triclinic Rb2CdCr2O8·2H2O (P-1) by r²SCAN => number of electrons in occupied 4p states per Rb atom 6.0, occupied Rb 4p band centre relative to the VBM -8.15 eV, number of electrons in occupied 4d states per Cd atom 9.9, occupied Cd 4d band centre relative to the VBM -5.90 eV, number of electrons in occupied 3d states per Cr atom 3.9, occupied Cr 3d band centre relative to the VBM -3.38 eV
tetragonal La6CoIrIn2 (I4/mmm) by r²SCAN => number of electrons in occupied 5d states per Ir atom 7.9, centre of gravity of the occupied Ir 5d states with respect to the Fermi energy -3.47 eV, number of electrons in occupied 5s states per In atom 1.3, centre of gravity of the occupied In 5s states with respect to the Fermi energy -4.78 eV, number of electrons in occupied 5p states per In atom 2.4, centre of gravity of the occupied In 5p states with respect to the Fermi energy -0.78 eV
rhombohedral Sc4RhZn2Al (R-3m) by r²SCAN => number of electrons in occupied 3d states per Sc atom 2.0, centre of gravity of the occupied Sc 3d states with respect to the Fermi energy -1.85 eV, number of electrons in occupied 4d states per Rh atom 8.4, centre of gravity of the occupied Rh 4d states with respect to the Fermi energy -2.78 eV, number of electrons in occupied 3d states per Zn atom 9.9, centre of gravity of the occupied Zn 3d states with respect to the Fermi energy -7.36 eV
ScRu4Ge3 (I4/mmm) by r²SCAN => number of electrons in occupied 3d states per Sc atom 1.9, centre of gravity of the occupied Sc 3d states with respect to the Fermi energy -2.71 eV, number of electrons in occupied 4d states per Ru atom 7.5, centre of gravity of the occupied Ru 4d states with respect to the Fermi energy -2.55 eV, number of electrons in occupied 4s states per Ge atom 1.3, centre of gravity of the occupied Ge 4s states with respect to the Fermi energy -9.92 eV
HgCd4Se5 (R3m) by r2SCAN+rVV10 => number of electrons in occupied 5d states per Hg atom 10, occupied Hg 5d band centre relative to the VBM -6.38 eV, number of electrons in occupied 4d states per Cd atom 10, occupied Cd 4d band centre relative to the VBM -8.07 eV, number of electrons in occupied 4p states per Se atom 5.1, occupied Se 4p band centre relative to the VBM -2.21 eV
monoclinic La4Co3O10 (P2_1/c) by r2SCAN+U => number of electrons in occupied 5d states per La atom 1.2, centre of gravity of the occupied La 5d states with respect to the Fermi energy -3.71 eV, number of electrons in occupied 4f states per La atom 0.2, centre of gravity of the occupied La 4f states with respect to the Fermi energy -2.80 eV, number of electrons in occupied 3d states per Co atom 7.1, centre of gravity of the occupied Co 3d states with respect to the Fermi energy -3.51 eV
tetragonal La2Ir4Ga3Al (P-4m2) by r²SCAN => number of electrons in occupied 5d states per La atom 2.0, centre of gravity of the occupied La 5d states with respect to the Fermi energy -3.00 eV, number of electrons in occupied 4f states per La atom 0.2, centre of gravity of the occupied La 4f states with respect to the Fermi energy -2.06 eV, number of electrons in occupied 5d states per Ir atom 8.1, centre of gravity of the occupied Ir 5d states with respect to the Fermi energy -2.65 eV
orthorhombic La12Co5Zn (Immm) by r²SCAN => number of electrons in occupied 5d states per La atom 2.4, centre of gravity of the occupied La 5d states with respect to the Fermi energy -1.47 eV, number of electrons in occupied 4f states per La atom 0.2, centre of gravity of the occupied La 4f states with respect to the Fermi energy -1.22 eV, number of electrons in occupied 3d states per Co atom 7.9, centre of gravity of the occupied Co 3d states with respect to the Fermi energy -1.70 eV
monoclinic Ce2Pd4In5 (P2_1/m) by r²SCAN => number of electrons in occupied 5s states per In atom 1.1, centre of gravity of the occupied In 5s states with respect to the Fermi energy -6.17 eV, number of electrons in occupied 5p states per In atom 2.1, centre of gravity of the occupied In 5p states with respect to the Fermi energy -3.04 eV
tetragonal CaPb3Cl4F4 (P4mm) by r²SCAN => number of electrons in occupied 6s states per Pb atom 1.9, occupied Pb 6s band centre relative to the VBM -5.15 eV, number of electrons in occupied 6p states per Pb atom 0.8, occupied Pb 6p band centre relative to the VBM -3.04 eV, number of electrons in occupied 3p states per Cl atom 5.5, occupied Cl 3p band centre relative to the VBM -1.29 eV
monoclinic Sc3NTe3 (P2_1/c) by r²SCAN => number of electrons in occupied 5p states per Te atom 4.7, occupied Te 5p band centre relative to the VBM -2.55 eV
orthorhombic ScVO2Br2 (Pmm2) by r2SCAN+U+rVV10 => number of electrons in occupied 4p states per Br atom 5.4, occupied Br 4p band centre relative to the VBM -2.38 eV
monoclinic Nb8Sn2Ge (C2/m) by r²SCAN => number of electrons in occupied 4d states per Nb atom 4.3, centre of gravity of the occupied Nb 4d states with respect to the Fermi energy -1.90 eV, number of electrons in occupied 5s states per Sn atom 1.2, centre of gravity of the occupied Sn 5s states with respect to the Fermi energy -8.35 eV, number of electrons in occupied 5p states per Sn atom 2.8, centre of gravity of the occupied Sn 5p states with respect to the Fermi energy -3.30 eV
ScCo3As2 (C2/m) by r²SCAN => number of electrons in occupied 3d states per Sc atom 2.0, centre of gravity of the occupied Sc 3d states with respect to the Fermi energy -2.53 eV, number of electrons in occupied 3d states per Co atom 8.0, centre of gravity of the occupied Co 3d states with respect to the Fermi energy -1.87 eV, number of electrons in occupied 4s states per As atom 1.6, centre of gravity of the occupied As 4s states with respect to the Fermi energy -12.57 eV
monoclinic La2Au2Zn (C2/m) by r²SCAN => number of electrons in occupied 5d states per La atom 2.3, centre of gravity of the occupied La 5d states with respect to the Fermi energy -2.16 eV, number of electrons in occupied 4f states per La atom 0.2, centre of gravity of the occupied La 4f states with respect to the Fermi energy -1.93 eV, number of electrons in occupied 5d states per Au atom 9.6, centre of gravity of the occupied Au 5d states with respect to the Fermi energy -4.95 eV
tetragonal TiPd12Ag3 (P4/mmm) by r²SCAN => number of electrons in occupied 3d states per Ti atom 2.6, centre of gravity of the occupied Ti 3d states with respect to the Fermi energy -2.61 eV, number of electrons in occupied 4d states per Pd atom 9.3, centre of gravity of the occupied Pd 4d states with respect to the Fermi energy -2.48 eV, number of electrons in occupied 4d states per Ag atom 9.8, centre of gravity of the occupied Ag 4d states with respect to the Fermi energy -4.27 eV
tetragonal BaSr2Ca2 (P4/mbm) by r²SCAN => number of electrons in occupied 5p states per Ba atom 6.0, centre of gravity of the occupied Ba 5p states with respect to the Fermi energy -14.82 eV
AuTe2Br (Cm) by r2SCAN+rVV10 => number of electrons in occupied 5d states per Au atom 9.5, centre of gravity of the occupied Au 5d states with respect to the Fermi energy -5.07 eV, number of electrons in occupied 5s states per Te atom 1.9, centre of gravity of the occupied Te 5s states with respect to the Fermi energy -11.88 eV, number of electrons in occupied 5p states per Te atom 3.9, centre of gravity of the occupied Te 5p states with respect to the Fermi energy -3.74 eV
orthorhombic MgPtSi (Pnma) by r²SCAN => number of electrons in occupied 5d states per Pt atom 9.1, centre of gravity of the occupied Pt 5d states with respect to the Fermi energy -4.53 eV, number of electrons in occupied 3p states per Si atom 3.2, centre of gravity of the occupied Si 3p states with respect to the Fermi energy -4.34 eV
TlUCl6 (C2/m) by r2SCAN+U => number of electrons in occupied 3p states per Cl atom 5.2, occupied Cl 3p band centre relative to the VBM -1.38 eV
V2RuIr5 (Amm2) by r²SCAN => number of electrons in occupied 3d states per V atom 3.9, centre of gravity of the occupied V 3d states with respect to the Fermi energy -2.26 eV, number of electrons in occupied 4d states per Ru atom 7.2, centre of gravity of the occupied Ru 4d states with respect to the Fermi energy -2.94 eV, number of electrons in occupied 5d states per Ir atom 7.8, centre of gravity of the occupied Ir 5d states with respect to the Fermi energy -3.73 eV
monoclinic Rb3AuClF (P2_1/m) by r2SCAN+rVV10 => number of electrons in occupied 4p states per Rb atom 6.0, occupied Rb 4p band centre relative to the VBM -9.69 eV, number of electrons in occupied 5d states per Au atom 10, occupied Au 5d band centre relative to the VBM -1.11 eV, number of electrons in occupied 3p states per Cl atom 5.8, occupied Cl 3p band centre relative to the VBM -1.92 eV
monoclinic AgCrO4 (P2_1/c) by r2SCAN+rVV10 => number of electrons in occupied 4d states per Ag atom 9.3, occupied Ag 4d band centre relative to the VBM -2.81 eV, number of electrons in occupied 3d states per Cr atom 3.9, occupied Cr 3d band centre relative to the VBM -4.16 eV, number of electrons in occupied 2p states per O atom 4.7, occupied O 2p band centre relative to the VBM -3.00 eV
Sr2In5Sn4 (C2/m) by r²SCAN => number of electrons in occupied 5s states per In atom 1.3, centre of gravity of the occupied In 5s states with respect to the Fermi energy -5.02 eV, number of electrons in occupied 5p states per In atom 1.9, centre of gravity of the occupied In 5p states with respect to the Fermi energy -3.29 eV, number of electrons in occupied 5s states per Sn atom 1.5, centre of gravity of the occupied Sn 5s states with respect to the Fermi energy -6.97 eV
ErIrGe (Pnma) by r²SCAN => number of electrons in occupied 5d states per Er atom 2.2, centre of gravity of the occupied Er 5d states with respect to the Fermi energy -2.88 eV, number of electrons in occupied 5d states per Ir atom 8.0, centre of gravity of the occupied Ir 5d states with respect to the Fermi energy -2.97 eV, number of electrons in occupied 4s states per Ge atom 1.3, centre of gravity of the occupied Ge 4s states with respect to the Fermi energy -9.56 eV
triclinic C14H24F4N4Ti (P-1) by r2SCAN+rVV10 => number of electrons in occupied 2p states per N atom 3.1, occupied N 2p band centre relative to the VBM -5.69 eV, number of electrons in occupied 1s states per H atom 0.6, occupied H 1s band centre relative to the VBM -5.17 eV, number of electrons in occupied 3d states per Ti atom 1.9, occupied Ti 3d band centre relative to the VBM -4.22 eV
hexagonal SrCo2In9 (P6/mmm) by r²SCAN => number of electrons in occupied 3d states per Co atom 8.0, centre of gravity of the occupied Co 3d states with respect to the Fermi energy -1.56 eV, number of electrons in occupied 5s states per In atom 1.1, centre of gravity of the occupied In 5s states with respect to the Fermi energy -5.70 eV, number of electrons in occupied 5p states per In atom 2.1, centre of gravity of the occupied In 5p states with respect to the Fermi energy -3.53 eV
rhombohedral Sc4RhPt2 (R-3m) by r²SCAN => number of electrons in occupied 3d states per Sc atom 1.8, centre of gravity of the occupied Sc 3d states with respect to the Fermi energy -2.47 eV, number of electrons in occupied 4d states per Rh atom 8.4, centre of gravity of the occupied Rh 4d states with respect to the Fermi energy -2.72 eV, number of electrons in occupied 5d states per Pt atom 8.9, centre of gravity of the occupied Pt 5d states with respect to the Fermi energy -4.15 eV
hexagonal Y3PtZn3Ge2 (P-62m) by r²SCAN => number of electrons in occupied 4d states per Y atom 2.3, centre of gravity of the occupied Y 4d states with respect to the Fermi energy -2.48 eV, number of electrons in occupied 5d states per Pt atom 9.1, centre of gravity of the occupied Pt 5d states with respect to the Fermi energy -3.37 eV, number of electrons in occupied 3d states per Zn atom 10, centre of gravity of the occupied Zn 3d states with respect to the Fermi energy -7.26 eV
tetragonal Ba2Pt3AuGe4 (P-4m2) by r²SCAN => number of electrons in occupied 4s states per Ge atom 1.6, centre of gravity of the occupied Ge 4s states with respect to the Fermi energy -8.59 eV, number of electrons in occupied 4p states per Ge atom 3.0, centre of gravity of the occupied Ge 4p states with respect to the Fermi energy -3.27 eV
tetragonal Ca2Ag4InAl3 (P-4m2) by r²SCAN => number of electrons in occupied 4d states per Ag atom 9.8, centre of gravity of the occupied Ag 4d states with respect to the Fermi energy -5.51 eV, number of electrons in occupied 5s states per In atom 1.3, centre of gravity of the occupied In 5s states with respect to the Fermi energy -5.76 eV, number of electrons in occupied 5p states per In atom 2.6, centre of gravity of the occupied In 5p states with respect to the Fermi energy -2.77 eV
orthorhombic TiNbMo6 (Amm2) by r²SCAN => number of electrons in occupied 3d states per Ti atom 2.8, centre of gravity of the occupied Ti 3d states with respect to the Fermi energy -1.59 eV, number of electrons in occupied 4d states per Nb atom 4.2, centre of gravity of the occupied Nb 4d states with respect to the Fermi energy -2.33 eV, number of electrons in occupied 4d states per Mo atom 5.2, centre of gravity of the occupied Mo 4d states with respect to the Fermi energy -2.37 eV